First-principles data

Crystal & Space group & Case & Functional & Result \\
\hline
HgCd3Se4 & P-43m & Se vacancy, in the growth that favours it most & r²SCAN+rVV10 with HSE06 band edges & charge-state +2 formation energy (E$_F$ at the VB maximum) 0.42 eV; charge-state 0 formation energy (E$_F$ at the VB maximum) 1.79 eV; charge-state -1 formation energy (E$_F$ at the VB maximum) 3.51 eV \\
ordered ZnSe$_{0.75}$S$_{0.25}$ & R3m & aluminum-for-zinc substitution, 3a site, fractional coordinates 0, 0, 0, growth limit where the defect forms most readily & r²SCAN with HSE06 band edges & charge-state +1 formation energy (E$_F$ at the VB maximum) -1.40 eV; charge-state 0 formation energy (E$_F$ at the VB maximum) 1.05 eV; charge-state -1 formation energy (E$_F$ at the VB maximum) 4.15 eV \\